Computed values

A neutral vacancy on the Se sublattice in ordered SnS0.5Se0.5 (space group R3m, No. 160) (28-atom supercell) was studied in HISS, where its calculated widest band gap in the vicinity of the Fermi level equals 0.632 eV and its calculated occupied-unoccupied gap equals 0.632 eV.
Within HSE06+D3(BJ), TaMo4Se10 (space group P1, No. 1) (remark: doubtful: it includes the strain energy of another functional's geometry) is found to have a heat of formation of -0.77 eV per atom.
The (110) surface of BaCuAs (space group I41md) (9.4 Å film) was studied in HSE06, where its mean nearest-neighbour (NN) spacing equals 2.659 Å, its separation of the film's two opposite outermost atomic planes equals 7.955 Å and its shortest nearest-neighbor distance equals 2.334 Å.
An ultrathin sheet of Hf3S4Se2 was studied in PBEsol, where its CBM depth below vacuum equals 5.10 eV.
a LiScPdSn(1 1 0) slab (space group F-43m, No. 216) (6.8 Å slab) was studied in r²SCAN, where its work function equals 2.88 eV.
Within LDA, a CaTcF6(0 0 1) slab (space group Fm-3m, No. 225) (8.3 Å slab) is found to have a work function of 5.61 eV.
Within MACE-MPA-0 (machine-learned potential), a BaCuSbSe3(0 1 0) slab (space group P2_1/m, No. 11) (8.2 Å slab) is found to have a surface energy of 0.30 J/m².
Within r²SCAN, a K4BeP2(11-20) slab (space group R-3m, No. 166) (5.5 Å slab) is found to have a surface energy of 0.28 J/m².
Within HSE06, Rb incorporated on the Cs sublattice (14-fold site) in Cs3PtH5 (space group P4/mbm, No. 127) (1 out of 12) is found to have a substitutional energy of 0.15 eV.
Within r²SCAN+SOC, Ga4NPAs2 (space group Pmm2, No. 25) is found to have a density of states within about 0.4 eV of the Fermi energy of 0.026 states/eV per atom.
Within MS1, La4Co2ZnCd2 (space group Pm, No. 6) (remark: doubtful: it includes the strain energy of another functional's geometry) is found to have a heat of formation of -0.23 eV per atom.
Within LDA, N substituting for C (5-fold site) in CaC2-III (space group C2/m) (1 in 16) (remark: doubtful: it includes the strain energy of another functional's geometry) is found to have a substitutional energy of -2.19 eV.
Within r²SCAN, Sn incorporated on the Ga sublattice in Sr2Ni9Ga (space group Cmmm, No. 65) (1 out of 4) is found to have a density of states within about 0.4 eV of the Fermi energy of 0.970 states/eV per atom, a spin polarization ratio near the Fermi energy of -50.84 %, a M_tot per cell of 11.83 μB and a maximum local spin moment of 0.619 μB.
Rb3TlLa2In2O8 (space group C2/m, No. 12) was studied in PBEsol, where its volume equals 17.3 Å3/atom.
Within r²SCAN+D3(BJ)-ATM, Ti incorporated on the Bi sublattice in LaBiAl2O6 (space group Imm2, No. 44) (1 out of 4) (remark: doubtful) is found to have a calculated widest band gap in the vicinity of the Fermi level of 2.167 eV.
Within r²SCAN, a neutral Al-on-Zr antisite in Zr3Co2PdAl3 (space group P31m) (27-atom cell, from the pure elements) is found to have an energy of formation of 1.26 eV.